We ran r2SCAN on TiCuZnSn [Pmmm] and found that its density of states at the Fermi energy is 0.40 per eV per atom.
When perovskite SrOsO3 [Pnma] is calculated with r2SCAN, the density of states at the Fermi energy is 0.22 per eV per atom.